Ti5Si3O (P63/mcm), V_{Si}^{×}, 36-atom cell / DFT (PBEsol) / DOS near EF (about ±0.4 eV) 0.616 states/eV per atom
NbMo3S2Se6 (Cm) / DFT-LDA / DOS near EF (about ±0.4 eV) 0.307 states/eV per atom
ditantalum silicide (I4/mcm) / AM05 / DOS near EF (about ±0.4 eV) 0.589 states/eV per atom
Si4CGe3 (P-4m2) / optPBE-vdW / DOS near EF (about ±0.4 eV) 0.082 states/eV per atom